Computed values

In3AlGa2P6 (C2/m) / DFT-HSE06 (remark: doubtful: the cell and its end members may not have kept one structure) / ΔH_mix relative to InAlP2 (R-3m) and InGaP2 (R-3m) 1.607 meV atom⁻¹